## (101)-oriented alpha-cristobalite SiO<sub>2</sub> with 4.9 Q3 Si-OH surface sites per nm², band of the O-H stretch of weakly hydrogen-bonded OH bonded to Hf and Si (one mode per cell) at the reacting site after the step O-HfCl3* + N2H4 → O-HfCl2(NHNH2)* + HCl (earlier: HfCl4 binds at O-H and loses Cl as HCl), 1.6 nm² surface cell
r2SCAN+rVV10 results
remark: such values missed their lab check in r2SCAN+rVV10; the product may have lower forms
ν̃_harm: 3623 cm⁻¹
harmonic wavenumber with deuterium substituted for hydrogen: 2638 cm⁻¹

## Si, Ga–C complex (Ga<sub>Si</sub>–C<sub>Si</sub>), charge -1, C3v symmetry, local vibrational mode: the 2nd highest of 2
RPBE at r2SCAN's lattice results
harmonic vibrational frequency (64-site supercell, single k-point): 536 cm⁻¹

## monoclinic HfO2 (P21/c), Nb on Hf's site next to interstitial H, charge 0, C1 symmetry, local vibrational mode: the 3rd highest of 3
DFT-r2SCAN results
ν<sub>harm</sub>: 997 cm⁻¹